Simulation summary

1. BFO (R3c), +1% biaxial strain in the (0001) plane, other dimensions held: DFT-PBE (remark: not the ground state; doubtful) strain energy Es 1.989 meV per atom, average in-plane normal stress (+ tensile, − compressive) 1.681 GPa
2. PtGe3Se3Te (P4/mmm), -2% uniaxial strain along [110]: DFT-PBEsol strain energy Es 1.965 meV per atom, σ_uniaxial (tensile > 0) -1.387 GPa
3. Al2O3 (Pna21), -1.2% biaxial strain in the (010) plane: DFT-r2SCAN strain energy Es 3.592 meV per atom, average in-plane normal stress (+ tensile, − compressive) -5.085 GPa
4. ScGe2SbSe5 (P3m1), -1.5% uniaxial strain along [1-100]: DFT (LDA) strain energy Es 1.360 meV per atom, σ_uniaxial (tensile > 0) -1.270 GPa
5. ferroelectric lithium tantalate, +2.4% biaxial strain in the (0001) plane, other dimensions held: DFT-PBE strain energy Es 8.860 meV per atom, average in-plane normal stress (+ tensile, − compressive) 5.483 GPa
6. ordered Mg0.5Zn0.5Cl2 (C2/m), +1.6% biaxial strain in the (100) plane, other dimensions held: r2SCAN+D4 (remark: doubtful: it includes the strain energy of another functional's geometry) strain energy Es 3.811 meV per atom
7. InZr2C MAX phase (P63/mmc), -1% biaxial strain in the (0001) plane: DFT-PBEsol strain energy Es 3.496 meV per atom, average in-plane normal stress (+ tensile, − compressive) -3.067 GPa
8. Na4SnS4 (P-421c), +2% uniaxial strain along [110]: PET-OMAD-S (machine-learned potential) strain energy Es 0.927 meV per atom, σ_uniaxial (tensile > 0) 0.616 GPa
9. NaCl-type strontium telluride, +2% uniaxial strain along [111], other dimensions held: DFT-PBEsol strain energy Es 1.878 meV per atom, σ_uniaxial (tensile > 0) 1.093 GPa
10. Ga6AlP2As5 (Cm), +1% uniaxial strain along [100], other dimensions held: SevenNet-l3i5 (machine-learned potential) strain energy Es 0.704 meV per atom, σ_uniaxial (tensile > 0) 0.992 GPa
11. TaMoCo4Ni2 (Amm2), +1.6% biaxial strain in the (010) plane: PET-OMat-S (machine-learned potential) strain energy Es 7.731 meV per atom, average in-plane normal stress (+ tensile, − compressive) 6.412 GPa
12. Sc2SeTe2 (P-6m2), +1% biaxial strain in the (0001) plane: PET-OMAD-S (machine-learned potential) strain energy Es 2.658 meV per atom, average in-plane normal stress (+ tensile, − compressive) 1.416 GPa
13. 3R-CuScO2, +2.4% uniaxial strain along [0001]: DFT-PBEsol strain energy Es 6.839 meV per atom, σ_uniaxial (tensile > 0) 7.419 GPa
14. 4H-silicon carbide, +2% uniaxial strain along [11-20]: RPBE+D3 strain energy Es 5.828 meV per atom, σ_uniaxial (tensile > 0) 8.908 GPa
15. Ni6Pd3Fe2Mn (Pm), +1.5% uniaxial strain along [001]: MACE-MPA-0 (machine-learned potential) strain energy Es 1.628 meV per atom, σ_uniaxial (tensile > 0) 2.744 GPa
16. BiSbTe3, sheet, +0.8% biaxial strain in its plane: DFT-PBEsol strain energy Es 0.767 meV per atom, average in-plane stress (tensile positive) 0.583 N/m